DFT results

When CaLaAuGa [F-43m] is calculated with DFT-HSE06, the calculated band gap is 0.00 eV. When C14H16Cl2N2O6 [P-1, triclinic] (at a pressure of 4 GPa) is calculated with DFT (LDA) (remark: doubtful), the hole mass (harmonic mean over directions) is 3.078 m_e. When MgCdZnHgTe4 [Pmm2] is calculated with DFT-r2SCAN, the hole mass (harmonic mean over directions) is 0.243 m_e. When Ta5Os intermetallic [Cmmm, orthorhombic] is calculated with DFT-PBEsol, the volume is 16.9 Å³/atom. We ran HSE12 on YRh2B2C [I4/mmm, tetragonal] (at a pressure of 20 GPa) and found that its density of states within about 0.2 eV of the Fermi level is 0.190 states/eV per atom. When YCuCoGe2 [I-4m2] is calculated with MACE-MPA-0 (machine-learned potential), the bulk modulus is 109 GPa. We ran GAM on MgHg3S4 [R3m] and found that its volume is 26.7 Å³/atom. When ordered Mg0.5Hg0.5S0.75Se0.25 [Cmm2, orthorhombic] is calculated with DFT-HSE06, the mean electron effective mass is 0.17 m_e.